## a free-standing (101) film of 6 cation layers cut from tetragonal (P42/nmc) ZrO2, indexed on a 3.6 × 3.6 × 5.2 Å cell, with 2 H2O taken up on each face, doped with 2 Y for Zr and 1 O vacancy per 45 Å² cell, dopants in the middle layers
PBEsol on r2SCAN+rVV10 geometries results
remark: not checked against measurements
solution energy relative to bixbyite Y2O3 and monoclinic ZrO2: -0.095 eV per Y